| Formula | Symmetry | System | Method | Remark | Result |
|---|---|---|---|---|---|
| ordered RbMg0.5Cd0.5F3 | Fm-3m | - | SevenNet-l3i5 (machine-learned potential) | - | lowest q = 0 optical phonon frequency ν_opt (minus sign if imaginary) 69.85 cm-1 |
| NaScTiSnO6 | R3 | - | optB88-vdW | - | calculated band-gap energy 3.32 eV |
| Sn6Fe4Y | I-42m | (001) facet, 4.7 Å thick | GGA-PBEsol | - | average DOS within approximately ±0.2 eV of the Fermi level 0.863 states/eV per atom; spin polarization around the Fermi energy -38.19 %; maximum local spin moment 2.490 μB |
| RuFeP2 | Pmc21 | Co substituting for Fe, 1 in 8 | r²SCAN | doubtful | average DOS within approximately ±0.4 eV of the Fermi level 0.363 states/eV per atom; spin polarization around the Fermi energy -6.29 %; total magnetic moment per cell 0.103 μB; maximum local spin moment 0.666 μB |
| Sn2Ta | I4/mcm | (101) facet, 8.6 Å thick | r²SCAN | - | avg. NN distance rNN 2.782 Å; extent of the slab's atomic coordinates along the surface normal 7.192 Å; shortest interatomic distance 2.684 Å |
| Al2BP2As | P3m1 | (11-20) facet, 5.5 Å thick | LDA | - | vacuum work function 5.23 eV |
| Pt3HfS3Se5 | Cm | neutral S vacancy (site 3 of 3), 24-atom cell, μi = μi(pure element) | PET-OMat-S (machine-learned potential) | doubtful: it includes the strain energy of another functional's geometry | formation energy E_f 1.49 eV |
| Sn4AuIr | P4/mmm | (101) facet, 15.0 Å thick | r2SCAN+SOC | - | average DOS within approximately ±0.2 eV of the Fermi level 0.395 states/eV per atom |
| Cr4Fe | I4/m | - | GGA-PBEsol | - | net magnetization 0.28 μB per atom |
| ZnSnTe2 | - | neutral Te vacancy (next to 3 Zn) in a sheet, 36-atom supercell | HSE | - | calculated largest gap near EF 1.160 eV; calculated electronic gap between occupied and empty levels 0.512 eV |
| V2Pb2SrO8 | R-3m | - | WC | - | calculated band-gap energy 3.19 eV |
| Ni3PdCo | Cm | (010) facet, 7.6 Å thick | HISS | doubtful: it includes the strain energy of another functional's geometry | specific surface energy 1.36 J/m2 |